Calculated properties

With HSE, we obtain for Sr2Pt3ZnGe4 in #115 a density of states within about 0.4 eV of the Fermi level of 0.332 states/eV per atom.

With SG4, we obtain for Mg3LaAl8 in P3m1 a density of states within about 0.4 eV of the Fermi level of 0.416 states/eV per atom, a shear modulus (Hill average) of 35.09 GPa, a Young's modulus (Hill average) of 89.58 GPa, an elastic constant C11 of 110.2 GPa, an elastic constant C12 of 42.72 GPa and an elastic constant C13 of 42.44 GPa.

Calculations on a neutral vacant Au site in Au4In5Sn3 in #42 (supercell of 24 atoms) with GGA-PBEsol (remark: doubtful) yield a density of states within about 0.4 eV of the Fermi level of 0.360 states/eV per atom.

Calculations on Ir3S8 in #148 with r²SCAN yield a density of states within about 0.4 eV of the Fermi level of 0.229 states/eV per atom.